{"formula": "CdCs2GeOS3", "sg": "P1", "xc": "PBEsol+D3(BJ)", "remark": "doubtful: it includes the strain energy of another functional's geometry", "formation enthalpy [eV per atom]": -1.19}
{"formula": "CoMo2NiSi2", "sg": "R3m", "xc": "PET-OMat-S (machine-learned potential)", "formation enthalpy [eV per atom]": -0.08}
{"formula": "Ga2Se5", "sg": "C2/m", "case": "two-dimensional (2D) nanosheet, 1L", "xc": "r2SCAN+D3(BJ)", "formation enthalpy [eV per atom]": -0.39}
{"formula": "CoRh5", "sg": "P-3m1", "xc": "HSE06 hybrid DFT", "remark": "doubtful: it includes the strain energy of another functional's geometry", "formation enthalpy [eV per atom]": -0.04}